First-principles data

| Crystal | Symmetry | Case | Method | Remark | Result |
|---|---|---|---|---|---|
| rhombohedral MoTiS₄ | No. 160 | -0.8% [11̄00] uniaxial strain | HSE06+D3(BJ) | - | density of states within about 0.2 eV of the Fermi energy 0.144 states/eV per atom; elastic strain energy 0.672 meV per atom; uniaxial tensile stress (negative in compression) -1.599 GPa |
| tetragonal ZnSrBa | No. 123 | - | DFT (PBEsol) | - | density of states within about 0.2 eV of the Fermi energy 0.903 states/eV per atom; modulus of rigidity (Hill average) 12.21 GPa; VRH-averaged elastic modulus E 29.83 GPa; C11 39.45 GPa; C12 8.19 GPa; C13 10.08 GPa |
| cubic SnLa₃O | No. 221 | - | DFT (PBEsol) | - | density of states within about 0.2 eV of the Fermi energy 0.954 states/eV per atom; modulus of rigidity (Hill average) 39.54 GPa; VRH-averaged elastic modulus E 101.4 GPa; C11 138.7 GPa; C12 47.39 GPa; C44 35.91 GPa |
| trigonal Mn₆N | No. 162 | -1.6% (0001) biaxial strain | WC | - | density of states within about 0.2 eV of the Fermi energy 1.063 states/eV per atom |
| tetragonal copper tantalum nitride (CuTaN₂) | No. 123 | - | r2SCAN meta-GGA | - | density of states within about 0.2 eV of the Fermi energy 0.383 states/eV per atom; mean Fermi speed 5.820 10⁵ m/s; isotropically averaged Drude plasma energy 6.550 eV; Drude plasma frequency for light polarized in the basal plane 6.785 eV; free-carrier plasma energy in the c direction 6.051 eV; direction-averaged ρλ 8.193 10⁻¹⁶ Ω m² |
| rhombohedral Sn₃TeSe₅ | No. 146 | same cell size and shape as Pt₃TeSe₅ | r2SCAN+rVV10 | - | density of states within about 0.2 eV of the Fermi energy 0.184 states/eV per atom |
| hexagonal SnZr₂ | No. 194 | - | r2SCAN meta-GGA | doubtful | density of states within about 0.2 eV of the Fermi energy 0.296 states/eV per atom; Drude plasma frequency for light polarized in the basal plane 1.181 eV; in-plane ρλ product 114.3 10⁻¹⁶ Ω m² |
| rhombohedral Pb₄BeS₅ | No. 166 | - | MS1 | - | density of states within about 0.2 eV of the Fermi energy 0.019 states/eV per atom |
| orthorhombic Al₅Co | No. 47 | - | r2SCAN meta-GGA | - | density of states within about 0.2 eV of the Fermi energy 0.418 states/eV per atom |
| hexagonal InV₂N | No. 194 | - | DFT-LDA | - | density of states within about 0.2 eV of the Fermi energy 0.803 states/eV per atom |
| tetragonal Al₂ZnMo | No. 139 | - | BEEF-vdW | - | density of states within about 0.2 eV of the Fermi energy 0.094 states/eV per atom; isotropically averaged Drude plasma energy 2.001 eV; Drude plasma frequency for light polarized in the basal plane 1.962 eV; direction-averaged ρλ 63.69 10⁻¹⁶ Ω m²; in-plane ρλ product 64.33 10⁻¹⁶ Ω m²; ρλ figure of merit for c-axis transport 62.44 10⁻¹⁶ Ω m² |
| orthorhombic Bi₂La₃S | No. 71 | - | DFT (PBEsol) | - | density of states within about 0.2 eV of the Fermi energy 0.402 states/eV per atom; modulus of rigidity (Hill average) 31.88 GPa; VRH-averaged elastic modulus E 81.39 GPa; Poisson's ratio (Voigt–Reuss–Hill average) 0.277; aggregate compressional wave velocity VP 3.689 km/s; polycrystalline transverse sound velocity 2.050 km/s |
| rhombohedral V₂Nb₅ | No. 166 | - | HISS | - | density of states within about 0.2 eV of the Fermi energy 1.071 states/eV per atom |
| LiMgIrSn | F-43m | - | OFR2 | - | density of states within about 0.2 eV of the Fermi energy 0.411 states/eV per atom; mean Fermi speed 7.675 10⁵ m/s |
| monoclinic Al₃NiCo₂ | No. 12 | - | DFT (PBEsol) | - | density of states within about 0.2 eV of the Fermi energy 0.460 states/eV per atom; modulus of rigidity (Hill average) 94.39 GPa; VRH-averaged elastic modulus E 239.3 GPa; Poisson's ratio (Voigt–Reuss–Hill average) 0.268; aggregate compressional wave velocity VP 7.016 km/s; polycrystalline transverse sound velocity 3.953 km/s |
| cubic Ir₃W | No. 221 | - | HSE12 | - | density of states within about 0.2 eV of the Fermi energy 0.415 states/eV per atom; mean Fermi speed 6.681 10⁵ m/s |